With r2SCAN+rVV10 with independent particles and HSE06's gap, where absorption reaches 1 per μm, we obtain for AgPb2BS4 in I-42m (gap: HSE06, wavelength: 589, thickness: 500) a photon energy at which absorption reaches 1 per μm of 0.63 eV.
With r2SCAN+rVV10 with independent particles and HSE06's gap, where absorption reaches 1 per μm, we obtain for MnPO3F in P63mc (gap: HSE06, wavelength: 589, thickness: 500) a photon energy at which absorption reaches 1 per μm of 5.67 eV.
Calculations on orthorhombic PbCsBr3 in Pnma (gap: HSE06, wavelength: 589, thickness: 500) with r2SCAN+rVV10 with independent particles and HSE06's gap, where absorption reaches 1 per μm (remark: by direct transitions alone, 0.15 eV above the indirect gap) yield a photon energy at which absorption reaches 1 per μm of 4.13 eV.
Calculations on NaHS in P21/m (gap: HSE06, wavelength: 589, thickness: 500) with r2SCAN+rVV10 with independent particles and HSE06's gap, where absorption reaches 1 per μm yield a photon energy at which absorption reaches 1 per μm of 4.53 eV.
With r2SCAN with independent particles and HSE06's gap, where absorption reaches 1 per μm, we obtain for ordered Ba2.5Sr0.5O5C in C2 (gap: HSE06, wavelength: 589, thickness: 500) a photon energy at which absorption reaches 1 per μm of 5.67 eV.
Calculations on AgPdMoCl6 in C2/m (gap: HSE06, wavelength: 589, thickness: 500) with r2SCAN+U+rVV10 with independent particles and HSE06's gap, where absorption reaches 1 per μm (remark: by direct transitions alone, 0.33 eV above the indirect gap) yield a photon energy at which absorption reaches 1 per μm of 1.90 eV.
With r2SCAN+rVV10 with independent particles and G0W0's gap, where absorption reaches 1 per μm, we obtain for ordered Cs0.625Na0.375Br in Pmmm (gap: G0W0, wavelength: 589, thickness: 500) a photon energy at which absorption reaches 1 per μm of 6.51 eV.
Calculations on spinel Sc2ZnS4 (gap: HSE06, wavelength: 589, thickness: 500) with r2SCAN+rVV10 with independent particles and HSE06's gap, where absorption reaches 1 per μm yield a photon energy at which absorption reaches 1 per μm of 2.70 eV.
Calculations on ordered HgI1.5Br0.5 in Pmm2 (gap: HSE06, wavelength: 589, thickness: 500) with r2SCAN+D3 with independent particles and HSE06's gap, where absorption reaches 1 per μm yield a photon energy at which absorption reaches 1 per μm of 2.06 eV.
With r2SCAN with independent particles and G0W0's gap, where absorption reaches 1 per μm, we obtain for Na3PSe4 in P-421c (gap: G0W0, wavelength: 365, thickness: 500) (remark: 1.07 eV above the gap) a photon energy at which absorption reaches 1 per μm of 4.05 eV.
With r2SCAN with independent particles and HSE06's gap, where absorption reaches 1 per μm, we obtain for ZnMg2P2 in P-3m1 (gap: HSE06, wavelength: 589, thickness: 500) (remark: by direct transitions alone, 1.10 eV above the indirect gap) a photon energy at which absorption reaches 1 per μm of 2.49 eV.
With r2SCAN with independent particles and HSE06's gap, where absorption reaches 1 per μm, we obtain for SnCdCa2S4 in Pmm2 (gap: HSE06, wavelength: 589, thickness: 500) (remark: by direct transitions alone, 1.32 eV above the indirect gap) a photon energy at which absorption reaches 1 per μm of 1.98 eV.
With r2SCAN+rVV10 with independent particles and HSE06's gap, where absorption reaches 1 per μm, we obtain for TiSnSe3 in Pnma (gap: HSE06, wavelength: 589, thickness: 500) (remark: by direct transitions alone, 0.17 eV above the indirect gap) a photon energy at which absorption reaches 1 per μm of 0.78 eV.
Calculations on Mg2NaPBr2 in P-3m1 (gap: G0W0, wavelength: 589, thickness: 500) with r2SCAN+rVV10 with independent particles and G0W0's gap, where absorption reaches 1 per μm (remark: by direct transitions alone, 0.11 eV above the indirect gap) yield a photon energy at which absorption reaches 1 per μm of 4.15 eV.
Calculations on ordered Li2Zr0.5Ti0.5O3 in C2 (gap: G0W0, wavelength: 589, thickness: 500) with r2SCAN with independent particles and G0W0's gap, where absorption reaches 1 per μm (remark: 0.39 eV above the gap) yield a photon energy at which absorption reaches 1 per μm of 5.62 eV.
With r2SCAN with independent particles and HSE06's gap, where absorption reaches 1 per μm, we obtain for V2InRb3O8 in P-3m1 (gap: HSE06, wavelength: 589, thickness: 500) a photon energy at which absorption reaches 1 per μm of 5.21 eV.
With PBE with independent particles and HSE06's gap, where absorption reaches 1 per μm, we obtain for LuDyS3 in R3 (gap: HSE06, wavelength: 589, thickness: 500) (remark: by direct transitions alone, 0.45 eV above the indirect gap) a photon energy at which absorption reaches 1 per μm of 3.52 eV.
With r2SCAN+rVV10 with independent particles and HSE06's gap, where absorption reaches 1 per μm, we obtain for MgCs3Br5 in I4/mcm (gap: HSE06, wavelength: 589, thickness: 500) (remark: by direct transitions alone, 0.14 eV above the indirect gap) a photon energy at which absorption reaches 1 per μm of 5.31 eV.
With r2SCAN with independent particles and HSE06's gap, where absorption reaches 1 per μm, we obtain for EuSiF6 in R-3m (gap: HSE06, wavelength: 589, thickness: 500) a photon energy at which absorption reaches 1 per μm of 5.66 eV.
With r2SCAN with independent particles and HSE06's gap, where absorption reaches 1 per μm, we obtain for LuTl2NaF6 in C2/m (gap: HSE06, wavelength: 589, thickness: 500) a photon energy at which absorption reaches 1 per μm of 5.57 eV.
With r2SCAN with independent particles and HSE06's gap, where absorption reaches 1 per μm, we obtain for cubic K2LiAlF6 in Fm-3m (gap: HSE06, wavelength: 150, thickness: 500) (remark: 0.41 eV above the gap) a photon energy at which absorption reaches 1 per μm of 10.63 eV.
With r2SCAN with independent particles and HSE06's gap, where absorption reaches 1 per μm, we obtain for V4MgO5 in I4/mmm (gap: HSE06, wavelength: 589, thickness: 500) (remark: by direct transitions alone, 0.34 eV above the indirect gap) a photon energy at which absorption reaches 1 per μm of 3.25 eV.
Calculations on Li4Ca3V2N6 in C2/m (gap: HSE06, wavelength: 589, thickness: 500) with r2SCAN+rVV10 with independent particles and HSE06's gap, where absorption reaches 1 per μm (remark: by direct transitions alone, 0.20 eV above the indirect gap) yield a photon energy at which absorption reaches 1 per μm of 1.33 eV.
With r2SCAN+rVV10 with independent particles and HSE06's gap, where absorption reaches 1 per μm, we obtain for GaAlTe2 in Cm (gap: HSE06, wavelength: 589, thickness: 500) a photon energy at which absorption reaches 1 per μm of 2.19 eV.
Calculations on La5C2I9 in Iba2 (gap: HSE06, wavelength: 589, thickness: 500) with r2SCAN+rVV10 with independent particles and HSE06's gap, where absorption reaches 1 per μm (remark: by direct transitions alone, 0.05 eV above the indirect gap) yield a photon energy at which absorption reaches 1 per μm of 1.94 eV.
With r2SCAN with independent particles and G0W0's gap, where absorption reaches 1 per μm, we obtain for NaCl-type BaO (gap: G0W0, wavelength: 589, thickness: 500) a photon energy at which absorption reaches 1 per μm of 4.08 eV.
Calculations on Cs2SiH2Br4 in I4/mmm (gap: G0W0, wavelength: 589, thickness: 500) with r2SCAN+rVV10 with independent particles and G0W0's gap, where absorption reaches 1 per μm (remark: by direct transitions alone, 0.64 eV above the indirect gap) yield a photon energy at which absorption reaches 1 per μm of 7.04 eV.